First-principles data

(-111)-oriented monoclinic ZrO2 after surface hydroxylation (4.5 × 10¹⁴ OH/cm² in bridging sites), surface Zr atom (bonded to 6 O, and to O of the adsorbate; 1.7 Å below the adsorbate-free surface's top heavy atom) beside reacted acetic acid (split into C2H3O2 (on Zr) and H (on O)), coverage 0.75 per nm² by PBEsol ΔSCF on r2SCAN+rVV10 geometries (remark: its lab check passed, but had no case like this; its calibration, in a metal, may not carry over; other products may be lower; less sure for a transition metal in a compound) -> Zr 3d5/2 core ionization energy (relative to the vacuum level of the surface with no adsorbate, calibrated using one experimental peak) 185.92 eV
α-cristobalite SiO2(101) with 4.9 single silanols per nm², Zr atom (in C12H34N4Zr; bonded to 4 N, and to O of the surface) of reacted Zr(NEtMe)4 (turned into C12H34N4Zr (with H2 from the slab, on O)), coverage 0.61 per nm² by r2SCAN ΔSCF on r2SCAN+rVV10 geometries (remark: its lab check passed, but had no case like this; its calibration, in a metal, may not carry over; other products may be lower; less sure for a transition metal in a compound) -> Zr 3d5/2 core ionization energy (relative to the vacuum level of the surface with no adsorbate, calibrated using one experimental peak) 186.90 eV